DFT results

Within derived from HSE06, and from the study of a defect (r2SCAN, against HSE06's band edges), Hᵢ in ecandrewsite (zinc metatitanate) is found to have a formation energy of H⁺ with the Fermi level at the H donor level of 2.04 eV.